DFT results

YGeF₇ (No. 14) by DFT-r2SCAN → highest polar longitudinal frequency 696 cm-1